DFT results

When the (010) facet of C54 TiGe2 (film thickness 6.4 Å) is calculated with DFT (r2SCAN), the D(E) averaged from about 0.2 eV below to about 0.2 eV above E_F is 0.451 states/eV per atom.
When a two-dimensional structure of BVCGe (R3m, no. 160) (4 monolayers) is calculated with DFT (LDA), the D(E) averaged from about 0.2 eV below to about 0.2 eV above E_F is 0.533 states/eV per atom.